{"compound": "Ac2GeCl2", "space_group": "P-3m1", "method": "r²SCAN+rVV10", "vibrational free energy at 50 K [meV per atom]": 22, "vibrational free energy at 100 K [meV per atom]": 16, "vibrational free energy at 200 K [meV per atom]": -10, "vibrational free energy at 298 K [meV per atom]": -48, "vibrational free energy at 600 K [meV per atom]": -206, "vibrational free energy at 1000 K [meV per atom]": -476}
{"compound": "C₄H₇ClN₂Na₂O₄S", "space_group": "Imma, no. 74", "method": "r²SCAN+rVV10", "vibrational free energy at 50 K [meV per atom]": 172, "vibrational free energy at 100 K [meV per atom]": 170, "vibrational free energy at 200 K [meV per atom]": 162, "vibrational free energy at 298 K [meV per atom]": 149, "vibrational free energy at 600 K [meV per atom]": 85, "vibrational free energy at 1000 K [meV per atom]": -43}